DFT results

## amorphous HfO2 with 6.7 OH per nm², reaction O-H* + Ru(tmm)(CO)3 → O-Ru(CO)3(tmm·H)* (Ru(tmm)(CO)3 = tricarbonyl(trimethylenemethane)ruthenium) at a full inhibitor layer of trimethoxy(propyl)silane (bound by Si(nPr)(OMe)3 + H* → SiC5H13O2* + CH4O; 2.5 per nm²), 1.19 nm² cell, gas at 10 Pa
transition-state theory on ωB97M-V//r2SCAN+rVV10 results
remark: not checked against measurements; from a constrained structure, not a true saddle; one patch of a glass that a learned potential made; with estimated vibrations
log k (base 10, k in s⁻¹) for the surface reaction from the adsorbed state at 250 °C: -27.7

## one Pt adatom on free-standing monolayer 1H-MoS$_2$ with two S vacancies, one per face at the closest possible separation, under 6% biaxial tensile strain
rev-vdW-DF2 on r2SCAN+rVV10 geometries results
remark: the same calculation in r2SCAN+rVV10 missed its lab check
E$_{ads}$ at the most favorable site, referenced to the isolated atom, positive for binding: 6.74 eV
energy of the transition state for crossing the sheet, with the free atom as zero: -6.70 eV

## silica, knocked-on oxygen atom, low-quartz structure, supercell of 180 atoms at 0 K, struck atom bound to 2 Si and launched with 13.1 eV along [-0.78 1 -0.22 -0.16], 89° from the vector to a bonded atom, O at forward distance 3.5 Å and lateral offset 0.8 Å, one simulation
RPBE on r2SCAN geometries results
remark: not checked against measurements
stored defect energy after relaxation: 7.50 eV

## elementary step SiBrCH3* + * → SiCH3* + Br* on C54-TiSi2(111) with Si termination
RPBE//rev-vdW-DF2 results
remark: not checked against measurements
reaction energy at infinite separation of the adsorbed species: 0.10 eV

## gallium phosphide, Sn$_{\mathrm{P}}$ defect, chemical potentials referenced to the elemental phases
r2SCAN with HSE06 band edges results
remark: not checked against measurements
midgap formation energy: 2.32 eV
ground-state defect charge for E$_F$ − E$_V$ = E$_g$/2: -1 e

## wurtzite-structure AlN with 16.7% of its cation sites occupied by Y, relaxed lattice parameters and positions (zero stress), one Al$_{40}$Y$_8$N$_{48}$ SQS, no configurational averaging
HSE06 results
c-axis longitudinal speed of sound under open-circuit conditions: 9.26 km/s

## dinickel silicide (space group Pnma), (001) surface, outer planes as cut: Ni/Si/Ni/Ni at depths of 0.0/0.6/1.0/1.9 Å, axes: 5.0 × 3.7 × 7.0 Å
RPBE//rev-vdW-DF2 results
remark: not checked against measurements
E$_{surf}$: 1.75 J/m^2

## aqueous [Si(C$_6$H$_5$O$_3$)(OH)$_4$]⁻ ion, trigonal bipyramidal, singlet, ligand bound by 1 phenolic O; ligand, in any protonation state: maltolate
B3LYP-D4/C-PCM with no outer waters results
max. harmonic vib. freq.: 3829 1/cm

## amorphous multicomponent oxide with In, Ga and Zn cations in a mole ratio of 4:1:1, In atom (with a share of the trapped electrons; neighbours O at 2.12, 2.14, 2.23 and 2.33 Å; nearest metal Zn at 2.57 Å; 2.33 Å from the defect) at interstitial H (charge -1; as a hydroxyl; nearest metals In at 2.3 Å, Zn at 2.4 Å, In at 2.6 Å, In at 2.7 Å and In at 3.4 Å)
LAK on r2SCAN geometries results
remark: such values missed their lab check, which had only other elements; a learned potential made the glass; it may ionize in a larger cell; metals trap two of the electrons, and in HSE06 such forms are almost never as stable as charge +1; includes a lasting rearrangement of the glass
¹¹⁵In NQCC (C_Q): -220 MHz
quadrupolar asymmetry: 0.76

## reaction SiH$_2$F(a) → SiH$_2$(a) + F(a) on RhSi(011) in the MnP structure with Si termination (axes b < a < c)
r2SCAN+rVV10//rev-vdW-DF2 results
remark: the same calculation in rev-vdW-DF2 missed its lab check
activation energy from the adsorbed reactant: 0.24 eV

## zincblende Al$_{0.75}$Sc$_{0.25}$N with 16.7% Gd cation substitution, relaxed lattice parameters and positions (zero stress), one Al$_{28}$Sc$_{12}$Gd$_8$N$_{48}$ SQS, no configurational averaging
r2SCAN+rVV10 results
remark: not checked against measurements
lattice parameter a: 4.641 angstrom

## M-phase (P21/c) HfO$_2$ ($\bar{1}$11) film with 6 layers of metal ions and vacuum on both sides, bare slab, 1 Ca_Hf + 1 V_O per 44 Å² cell, Ca in the middle layers
r2SCAN+rVV10 results
remark: not checked against measurements
average ECN of Ca: 5.9
mean Ca–ligand bond length: 2.279 angstrom
average Bader charge on the calcium atoms: 1.58 e
shortest Ca–vacancy distance d(Ca–V_O): 1.95 angstrom
mean change in the vectors of bonds distant from the dopant sites: 0.04 angstrom

## low-density amorphous InGaZnO$_4$ (4.75 g/cm³), Ga atom (bonded to 4 O; 3.71 Å from the defect) at interstitial H (charge -1; as H on metal; nearest metals Zn at 1.6 Å, Zn at 1.7 Å, Ga at 3.7 Å, In at 3.8 Å and Zn at 3.9 Å)
LAK on r2SCAN geometries results
remark: such values missed their lab check; a learned potential made the glass; usually not the lowest form at this charge; includes a lasting rearrangement of the glass
⁷¹Ga C_Q: -9.1 MHz

## non-polar orthorhombic (Pbcn) HfO2 with Sc on 12.5% of the cation sites and Nb on 12.5% of the cation sites, stress-free, one quasi-random Hf24Sc4Nb4O64 cell
HSE06 on r2SCAN+rVV10 geometries results
remark: not checked against measurements
theoretical band gap (counting any defect levels): 5.13 eV

## the gas-phase dissociative electron attachment e⁻ + HfCl2(NMe2) → HfCl(NMe2)⁻ + Cl
PBE0-D3(BJ)//ωB97X-D3(BJ) results
remark: not checked against measurements
thermochemical threshold at 0 K: 4.70 eV

## N on O's site in amorphous In-Zn oxide (In:Zn = 1:3), at an O site originally bonded to Zn at 1.95 Å, Zn at 1.99 Å, Zn at 2.04 Å, In at 2.08 Å
r²SCAN results
remark: a learned potential made the glass; not checked against measurements, and a related check on crystals missed; one site in one model; may include the glass's own relaxation
transition level ε(−1/+1) measured from the VBM: 0.60 eV

## a free-standing (0001) film of 3 cation layers cut from wurtzite (P63mc) GaN, 2×2 cell, with 3 × (OH⁻ added on the positive face and H⁺ added on the negative face) per 35 Å² cell
r2SCAN on r2SCAN+rVV10 geometries results
remark: not checked against measurements; rough, as the bare film leaves this phase
total-energy change per pair of compensating surface charges, relative to the bare film, with H$_2$O consumed (negative if favored): -2.529 eV

## the gas-phase dissociative electron attachment e⁻ + AlMe(OSiH3) → AlMe + SiH3O⁻
B2GP-PLYP-D3(BJ)//ωB97X-D3(BJ) results
remark: not checked against measurements
thermochemical threshold at 0 K: 1.17 eV

## Si-substituted Hf$_{0.5}$Zr$_{0.5}$O$_2$ (monoclinic, P21/c) with a Si cation fraction of 6.25%, epitaxially strained to the (001) plane of the polar phase at -1% biaxial strain, in its own lowest-energy orientation, single Hf$_{15}$Zr$_{15}$Si$_2$O$_{64}$ SQS
r2SCAN+rVV10 results
remark: the monoclinic phase is strongly distorted
effective coordination number of silicon: 4.4
average bond distance of Si to its bonded neighbors: 1.716 angstrom
effective coordination number of hafnium: 6.5
average bond distance of Hf to its bonded neighbors: 2.115 angstrom
effective coordination number of zirconium: 6.4
average bond distance of Zr to its bonded neighbors: 2.128 angstrom

## H-substituted beta-Ga$_2$O$_3$ (C2/m, O-site fraction 1.67%, dopant concentration 9.5×10²⁰ cm⁻³), neutral dopant in a periodic supercell, site coordinated by 3 Ga (1 tetrahedral), undoped r2SCAN lattice parameters, C$_s$ site symmetry, without SOC
r²SCAN results
remark: not checked against measurements; another form is close in energy, and other methods may prefer it
Fermi level relative to the conduction band minimum in the rigid-band model of the undoped host with the same number of electrons: 1.043 eV
D(E$_F$) for rigid bands of the pure host at matched electron density: 1.7e+21 per eV per cm³

## the reaction RhCl(PF3)* → Rh(PF3)* + Cl* on Rh(211)
rev-vdW-DF2 results
transition-state Rh–Cl bond length for the bond being broken: 2.57 angstrom
magnitude of the imaginary vibrational wavenumber at the saddle point, slab kept rigid: 34 1/cm
net adsorbate charge at the transition state from Bader analysis: -0.36 e
zero-point energy contribution to the forward activation barrier: -0.01 eV

## the reaction CN* → C* + N* on W(110)
harmonic transition-state theory on r2SCAN+rVV10//rev-vdW-DF2 results
remark: the same calculation in rev-vdW-DF2 missed its lab check on barriers
decadic logarithm of the forward rate coefficient in s⁻¹ at 200 °C: -3.1
decadic logarithm of the forward rate coefficient in s⁻¹ at 300 °C: -0.2
decadic logarithm of the forward rate coefficient in s⁻¹ at 400 °C: 1.8
common logarithm of the rate constant of the back reaction in s⁻¹ per site, at 300 °C and unit coverages: -7.2

## Cu$_2$O(100) surface bearing 5.6 bridging OH groups per nm², representing the native oxide of copper, reaction [C6H6N]* + Ru(EtCp)2 → EtCp* + [C6H6N]Ru(EtCp) (Ru(EtCp)2 = bis(ethylcyclopentadienyl)ruthenium) at a full inhibitor layer of aniline (bound by aniline + OH* → C6H6N* + H2O; 4.2 per nm²), less one molecule per cell,, surface cell area 1.43 nm², p = 10 Pa
transition-state theory on r2SCAN+rVV10 results
remark: not checked against measurements; a surface atom is drawn up, over an unknown barrier; from a constrained structure, not a true saddle; with estimated vibrations
base-10 logarithm of the Arrhenius A factor for reaction from the adsorbed precursor state in s⁻¹ at 250 °C: 12.5
log k (base 10, k in s⁻¹) for the surface reaction from the adsorbed state at 250 °C: -33.2

## CH$_3$C(O)$_2$CHC(CH$_2$)O/Mo(111) adsorption system
rev-vdW-DF2 results
d(C_ads–Mo_surf), shortest: 2.31 angstrom
d(O_ads–Mo_surf), shortest: 1.93 angstrom
largest C-C bond length inside the adsorbate: 1.53 angstrom
maximum C–O bond distance in the adsorbate: 1.45 angstrom

## titanium-doped ZrO$_2$ in the polar Pca2_1 phase, Ti on 6.25% of cation sites, (111) thin film under +1% epitaxial strain, equal biaxial, one Zr$_{30}$Ti$_2$O$_{64}$ SQS supercell, single-domain, Cartesian 1 along the longest lattice vector of the polar cell, 3 along +P with fluorite as the zero of polarization
r2SCAN+rVV10 results
remark: not checked against measurements
elastic constant C$_{11}$: 277 GPa
elastic constant C$_{22}$: 359 GPa
elastic constant C$_{33}$: 360 GPa
elastic constant C$_{23}$: 107 GPa
elastic constant C$_{13}$: 66 GPa
elastic constant C$_{12}$: 92 GPa

## Ta$_3$P (space group P4$_2$/nbc)
r2SCAN+rVV10//rev-vdW-DF2 results
remark: not checked against measurements
heat of formation at 298 K from solid tantalum and black phosphorus, with harmonic phonons: -0.682 eV per atom

## Cr adatom on a freestanding 2H-MoTe$_2$ monolayer
r2SCAN+rVV10 + spin-orbit coupling results
remark: the same atoms are lower as another defect; such values missed their lab check
transition level ε(0/+1) measured from the VBM: 0.49 eV
transition level ε(0/+1) measured down from the CBM: 0.55 eV
absolute (+1/0) transition level (vacuum level = 0): -4.46 eV
transition level ε(−1/0) measured from the VBM: 1.47 eV
transition level ε(−1/0) measured down from the CBM: -0.43 eV
absolute (0/-1) transition level (vacuum level = 0): -3.48 eV

## Cu3Au-type ScPt$_3$
r²SCAN results
lattice parameter a: 3.978 angstrom
expt.: a = 3.954 Å (Cu3Au type)

## pseudomorphic W on Zn(0001), 1 monolayer
r2SCAN+rVV10 results
work function: 5.69 eV
shortest interfacial bond length to substrate Zn: 2.77 angstrom
mean Bader charge per first-layer atom: 0.00 e
absolute Hirshfeld spin moment per atom of the top layer: 0.00 μ_B
d-band center of the topmost atomic layer (E$_F$ = 0): -0.21 eV

## short-circuited metal-ferroelectric-metal capacitor of P4mm KNbO$_3$(001) with NiO$_2$-terminated LaNiO$_3$(001) as the metal, thickness 17 cation planes, terminated by KO, LaNiO$_3$ in the cubic perovskite structure strained to match the ferroelectric, abrupt junctions, single-domain state
r2SCAN+rVV10 results
remark: this method missed its lab check; sensitive to spin; carriers spilled into the film in r2SCAN+rVV10, so barriers and fields reflect a pinned band edge, not the interface; includes any change in the interface's bonding
Φ$_n$(P away from electrode) − Φ$_n$(P toward electrode): 0.79 eV
Φ$_n$(P away from electrode) − Φ$_n$(P toward electrode), scaled to a thick film: 1.08 eV
effective screening length λ$_{eff}$: 0.127 angstrom

## reaction Al(C2H5)2(EtCp)* → Al(C2H5)(EtCp)* + C2H5* on Al/Ir-terminated IrAl(110)
harmonic transition-state theory on r2SCAN+rVV10//rev-vdW-DF2 results
remark: the same calculation in rev-vdW-DF2 missed its lab check on barriers
decadic logarithm of the forward rate coefficient in s⁻¹ at 200 °C: 8.8
decadic logarithm of the forward rate coefficient in s⁻¹ at 300 °C: 9.6
decadic logarithm of the forward rate coefficient in s⁻¹ at 400 °C: 10.2
common logarithm of the rate constant of the back reaction in s⁻¹ per site, at 300 °C and unit coverages: 7.0
log10 of the reactive sticking coefficient at 300 °C: 0.0

## (001)-oriented silicon substrate with a clean 2×1 germanium cap three atomic layers thick, reaction BH3(g) → BH2* + H* (dissociative adsorption) at the two atoms of one dimer (bare Ge and bare Ge), slab model with a 2.36 nm² lateral cell
HSE06-D3(BJ)//r2SCAN+rVV10 results
remark: r2SCAN+rVV10 missed its lab check on barriers
activation energy from the adsorbed state: 0.14 eV
energy of the transition state above the separated reactants: -1.28 eV
energy barrier of the reverse step: 0.14 eV